PBE0-D3(BJ) gives gaseous ZnEt2(CO) a permanent dipole moment of 0.33 D, a highest occupied molecular orbital (HOMO) energy of -6.45 eV, a computed HOMO-LUMO separation of 5.29 eV, a zero-point correction of 353.0 kJ/mol, a S⦵(298 K) of 470 J/(mol K) and a harmonic vibrational frequency of the most intense IR band of 3022 cm-1.

ωB97M-V without VV10//ωB97X-D3(BJ) predicts that gaseous TiO(OH)2 (name: dihydroxooxotitanium) has a total dipole moment of 0.74 D.

PBE0-D3(BJ) gives gaseous N2 a permanent electric dipole moment of 0.00 D, a highest occupied molecular orbital energy of -12.20 eV, a computed HOMO/LUMO gap, ΔE(H-L) of 11.69 eV, a vibrational zero-point energy of 14.8 kJ/mol and a standard absolute entropy, 298 K of 191 J/(mol K).

ωB97M-V without VV10//ωB97X-D3(BJ) gives gaseous ZrCpH2 (name: (cyclopentadienyl)dihydridozirconium) a total dipole moment of 2.28 D.

ωB97M-V without VV10//ωB97X-D3(BJ) gives gaseous B(PH3) (name: (phosphine)boron) (remark: a ground state's spin is unsure) a total dipole moment of 3.94 D.

ωB97X-D3(BJ) predicts that gaseous Rh(C2H4)(C2H5)CpI has a permanent dipole moment of 5.46 D.

scalar-relativistic r²SCAN predicts that a free pair of neutral vanadium and antimony atoms (lowest electronic state found, positive if the Sb end is positive) has a μ(R = 2 Å) of -3.48 D, a μ(R = 2.2 Å) of -3.90 D and a μ(R = 2.4 Å) of -4.05 D.

ωB97M-V without VV10//ωB97X-D3(BJ) gives gaseous Ga(GeH3)Cl2 (name: dichloro(germyl)gallium) a total dipole moment of 2.78 D.

ωB97X-D3(BJ) gives gaseous CH3N(CH3)SiH2OSiH2OH a permanent dipole moment of 0.77 D.

PBE0-D3(BJ) gives gaseous GaCl2(NiPr2) a permanent dipole moment of 3.28 D, a highest occupied molecular orbital (HOMO) energy of -6.78 eV, a computed HOMO-LUMO separation of 5.74 eV, a zero-point correction of 519.6 kJ/mol, a S⦵(298 K) of 493 J/(mol K) and a harmonic vibrational frequency of the most intense IR band of 3129 cm-1.

rev-vdW-DF2 gives gaseous NbOCl3 (from the crystal with space group P-421m, 4 formula units per primitive cell) a total dipole moment of 1.25 D and a lowest harmonic vibrational frequency of 102 cm-1.

PBE0-D3(BJ) gives gaseous Al2Cl6 a permanent dipole moment of 0.01 D, a highest occupied molecular orbital (HOMO) energy of -9.46 eV, a computed HOMO-LUMO separation of 8.26 eV, a zero-point correction of 28.9 kJ/mol, a S⦵(298 K) of 458 J/(mol K) and a harmonic vibrational frequency of the most intense IR band of 485 cm-1.

scalar-relativistic r²SCAN gives a free pair of neutral niobium and platinum atoms (lowest electronic state found, positive if the Pt end is positive) a μ(R = 0.8 Å) of -2.12 D, a μ(R = 0.9 Å) of -1.83 D, a μ(R = 1 Å) of -4.62 D, a μ(R = 1.1 Å) of -4.86 D, a μ(R = 1.2 Å) of -5.02 D and a μ(R = 1.3 Å) of 0.28 D.

PBE0-D3(BJ) predicts that gaseous SnFCl3 has a permanent dipole moment of 1.15 D, a highest occupied molecular orbital (HOMO) energy of -9.95 eV, a computed HOMO-LUMO separation of 6.73 eV, a zero-point correction of 14.8 kJ/mol, a S⦵(298 K) of 366 J/(mol K) and a harmonic vibrational frequency of the most intense IR band of 412 cm-1.

scalar-relativistic r²SCAN gives a free pair of neutral germanium and tin atoms (lowest electronic state found, positive if the Sn end is positive) a μ(R = 2.2 Å) of 0.65 D.

ωB97M-V without VV10//ωB97X-D3(BJ) gives gaseous AuF3 (name: gold trifluoride) a total dipole moment of 2.31 D.